{"formula": "tetragonal ordered K₀.₅Na₀.₅MgBi", "sg": "P4mm, No. 99", "xc": "DFT (r2SCAN)", "direction-averaged hole mass m_h (harmonic mean) [m0]": 0.191}
{"formula": "tetragonal Ga₂Sc₂YN₅", "sg": "I4/mmm, No. 139", "xc": "DFT (r2SCAN)", "direction-averaged hole mass m_h (harmonic mean) [m0]": 0.332}
{"formula": "rhombohedral TiHf₂S₃Se₃", "sg": "R3, No. 146", "xc": "r2SCAN+rVV10", "direction-averaged hole mass m_h (harmonic mean) [m0]": 0.265}
{"formula": "trigonal TiCsO₆I", "sg": "P312, No. 149", "xc": "DFT (r2SCAN)", "remark": "doubtful", "direction-averaged hole mass m_h (harmonic mean) [m0]": 3.215}